Calculated properties

| Formula | Space group | System | Functional | Wavenumber of the lowest-lying optical phonon at the Brillouin zone centre (negative if imaginary) [cm⁻¹] |
|---|---|---|---|---|
| Mg₂AgGaTe₄ | I4̄2m | +3% axial strain in the [001] direction | r2SCAN | 41.38 |
| MgSiF₆ | Fm3̄m | - | PET-MAD-S 1.6 (machine-learned potential) | -84.39 |
| LaNiSn2Ge | I4mm | - | MACE-MPA-0 (machine-learned potential) | 56.14 |
| monoclinic InTaO₄ | - | +0.5% (001) biaxial strain | PET-OMat-S (machine-learned potential) | 102.6 |